Crystal & Case & Functional & Remark & (+1/0) charge transition level above the VBM of orthorhombic Hf$_{0.5}$Zr$_{0.5}$O$_2$ [eV] & (0/-1) charge transition level above the VBM of orthorhombic Hf$_{0.5}$Zr$_{0.5}$O$_2$ [eV] & (-1/-2) charge transition level above the VBM of orthorhombic Hf$_{0.5}$Zr$_{0.5}$O$_2$ [eV] \\
\hline
V_O near the interface of orthorhombic Hf$_{0.5}$Zr$_{0.5}$O$_2$ with its (100) face on amorphous SiO$_2$ & at a depth of 1.8 Å in orthorhombic Hf$_{0.5}$Zr$_{0.5}$O$_2$, measured from interface 1 & TASK & one site in one model; a metastable level in HSE06; the same calculation in HSE06 missed its lab check & 3.56 & 4.94 & 4.69 \\